Calculated properties

amorphous HfO2 with 6.7 OH per nm², reaction O-H* + HfCl4 → O-HfCl3* + HCl at a full inhibitor layer of benzotriazole (bound by benzotriazole + OH* → C6H4N3* + H2O; 4.2 per nm²), less one molecule per cell,, 1.19 nm² cell
functional: HSE06-D3(BJ)//r2SCAN+rVV10
remark: not checked against measurements; an unconfirmed saddle; one patch of a glass that a learned potential made
transition-state energy (relative to the separated reactants): -0.19 eV
activation barrier (from the adsorbed state): 0.93 eV
shift of the transition-state energy by the inhibitor (inhibited less uninhibited surface, each at its best site): 1.57 eV